Simulation summary

When ScHfPt4Ga2 (space group P-6m2, No. 187) is calculated with DFT-r2SCAN, the quadrupole coupling size (Hf) is 960 MHz, the highest NQR line (Hf) is 206 MHz, the field gradient Vzz (Ga) is 10.7 ×10²¹ V/m², the field gradient's asymmetry (Ga) is 0.00, the quadrupole coupling size (Ga) is 44.3 MHz and the highest NQR line (Ga) is 22.2 MHz. We ran r2SCAN+rVV10 on Sr3TaP3O (space group Pnma, No. 62) and found that its formation energy is -1.72 eV per atom. We ran DFT-r2SCAN on V4Cr3Rh (space group P4/mmm) and found that its unscreened plasma energy of free electrons is 3.96 eV, its lowest plasmon is 10.28 eV, its sunlight absorbed by an opaque piece is 39 %, its daylight through a 10 nm film is 14 %, its width of hyperbolic range is 0.00 eV and its mean interband ε2 from 800 to 2500 nm is 43. We ran r2SCAN+rVV10 on C15H9Cl2NO3 (space group P-1, No. 2) and found that its mean electron effective mass is 2.70 electron masses. When SmRhIn (space group P-62m, No. 189) is calculated with DFT-r2SCAN, the elastic constant (C11) is 141 GPa, the elastic constant (C12) is 84.9 GPa, the elastic constant (C13) is 86.0 GPa, the elastic constant (C33) is 130 GPa and the elastic constant (C44) is 45.7 GPa. When Mg6Ag5Al (space group Immm) is calculated with DFT-r2SCAN, the interband ε2 (0.5 eV) is 68, the interband ε2 (0.75 eV) is 40, the interband ε2 (1 eV) is 22, the interband ε2 (1.25 eV) is 23, the interband ε2 (1.5 eV) is 32 and the interband ε2 (2 eV) is 21. We ran DFT-r2SCAN on ScMgPt2 (space group Fm-3m, No. 225) and found that its interband ε2 (3 eV) is 5.8 and its interband ε2 (5 eV) is 8.8. We ran r2SCAN+rVV10 on FrTl2NbS4 (space group I-42m, No. 121) and found that its electron mass (in the ab plane) is 1.7 m_e and its electron mass (along c) is 1.6 m_e. When Zr3TiSb2P2 (space group P3m1) is calculated with DFT-r2SCAN, the interband ε2 (0.5 eV) is 57, the interband ε2 (0.75 eV) is 42, the interband ε2 (1 eV) is 34, the interband ε2 (1.25 eV) is 27, the interband ε2 (1.5 eV) is 21 and the interband ε2 (2 eV) is 17. We ran DFT-r2SCAN on Sr3Pd8Bi (space group R3m) and found that its mean Bader basin volume (Sr) is 17.4 Å³, its mean Bader basin volume (Pd) is 20.3 Å³ and its mean Bader basin volume (Bi) is 25.6 Å³. We ran DFT-r2SCAN on Sr2Ca6Ru (space group Fm-3m, No. 225) and found that its permittivity at 633 nm (ε1) is -5.9 and its permittivity at 633 nm (ε2) is 8.1. When NiRh5S8 (space group F-43m) is calculated with DFT-r2SCAN, the net magnetic moment is 0.00 μB per atom.